Calculated properties

Calculations on Ge1 Pt2 (P6_3/mmc, hexagonal) with optPBE-vdW yield an atomic volume of 16.3 Å^3/atom.

Calculations on MgCd2Be2Te5 (I-4m2) with GGA-PBEsol yield an atomic volume of 28.8 Å^3/atom.

With optB88-vdW, we obtain for YCuNiP2 (I-4m2) an atomic volume of 15.0 Å^3/atom.

Calculations on Ac1 F2 I1 (P-3m1, trigonal) (-1.6% [1-100] uniaxial strain) with r2SCAN+D3(BJ) yield an atomic volume of 24.0 Å^3/atom.

Calculations on Al1 Pd2 Sb1 Zr2 (I-42d, tetragonal) with PET-OMat-S (machine-learned potential) yield an atomic volume of 20.9 Å^3/atom.

Calculations on Al1 Cu1 Te2 (R3m, rhombohedral) (+3% [1-100] uniaxial strain) with r²SCAN yield an atomic volume of 27.9 Å^3/atom.

With MS-B86bl, we obtain for Cs1 S2 Sn1 Te1 (P1, triclinic) an atomic volume of 40.9 Å^3/atom.

Calculations on Be1 Cd4 Se5 (I-4, tetragonal) with GGA-PBEsol yield an atomic volume of 25.3 Å^3/atom.

With GGA-PBEsol, we obtain for Cd2NF (I41/amd) an atomic volume of 14.5 Å^3/atom.

With HSE, we obtain for AgGaSiSe4 (I-4) an atomic volume of 25.0 Å^3/atom.

With mBEEF, we obtain for Al4 Ca1 Mg1 (F-43m, cubic) an atomic volume of 20.0 Å^3/atom.

Calculations on Ga1 N3 Sc2 (C2/m, monoclinic) with PET-OMAD-S (machine-learned potential) yield an atomic volume of 10.6 Å^3/atom.